First-principles data

| Crystal | Space group | System | Method | Remark | Result | measured |
|---|---|---|---|---|---|---|
| HfTe2 | P-3m1 | - | DFT (PBE) | - | density of states within about 0.4 eV of the Fermi energy 0.268 states/eV per atom | - |
| Cd3Se2S | Imm2, no. 44 | (100) surface plane, 6.5 Å film | DFT (PBE) | - | valence band maximum below the vacuum level 5.7 eV | - |
| CrFe2 | Fmmm, no. 69 | (001) surface plane, 17.8 Å film | MEAM (force field) | not the ground state | surface energy σ 2.4 J m-2 | - |
| ordered Zn0.75Cd0.25S | P-43m, no. 215 | - | PBEsol+D3(BJ) | - | bulk modulus K 80 GPa | - |
| indium sesquioxide (In2O3) | Pbcn, no. 60 | F substituting for O (F_{O}) (site 1 of 2), 1 in 24 | DFT (PBE) | - | calculated largest spacing between adjacent energy levels near the Fermi level 0.792 eV; calculated electronic gap between occupied and empty levels 0.000 eV | undoped In2O3 (cubic, Ia-3): band gap = 2.8 eV (direct) |
| Cd5MgS5Se | P31m, no. 157 | (10-10) surface plane, 6.2 Å film | HSE06@PBE | - | valence band maximum below the vacuum level 6.7 eV | - |
| B2 CoGa | Pm-3m, no. 221 | - | DFT (PBEsol) | doubtful: it includes the strain energy of another functional's geometry | formation energy -0.3 eV per atom | formation enthalpy = -71 kJ/mol (B2) |
| KO4Cl | Pnma, no. 62 | (001) surface plane, 7.3 Å film | DFT (PBEsol) | - | surface energy σ 0.1 J m-2 | - |
| zinc-blende ZnS | F-43m, no. 216 | - | hybrid DFT (HSE06) | - | calculated largest spacing between adjacent energy levels near the Fermi level 3.386 eV; calculated electronic gap between occupied and empty levels 3.386 eV | band gap = 3.54 eV (zincblende, 300 K, direct) |
| silicon carbide (SiC) | Ama2, no. 40 | (100) surface plane, 7.2 Å film | DFT (PBEsol) | - | surface energy σ 0.8 J m-2 | SiC (phase not stated): mean surface energy = 2.8 J/m² (ceramic) |
| SnSiO4 | P-421m | (100) surface, 4.5 Å film | DFT-LDA | doubtful: it includes the strain energy of another functional's geometry | surface energy σ 0.9 J m-2 | - |
| zinc-blende aluminium phosphide | F-43m, no. 216 | neutral missing Al atom (v_{Al}), 54-atom cell, P-rich | DFT (PBE) | - | formation energy 3.7 eV | - |
| Nb2CN | P3m1 | (11-20) surface, 9.8 Å film | DFT (PBE) | doubtful: it includes the strain energy of another functional's geometry | surface energy σ 1.5 J m-2 | - |
| potassium phosphide (K3P) | P6_3/mmc, no. 194 | neutral missing K atom (v_{K}) (9-fold site), 24-atom cell, K-rich | PET-OMat-S (machine-learned potential) | - | formation energy 0.8 eV | - |
| InGa2Al3P6 | Cm, no. 8 | - | DFT (PBE) | doubtful | electron effective mass 0.35 m0 | - |
| CSi3 | P3m1 | neutral C vacancy, 36-atom cell | DFT (PBEsol) | - | average nearest-neighbor outward relaxation at the defect site -0.235 angstrom; largest displacement magnitude among host-lattice atoms 1.484 angstrom | - |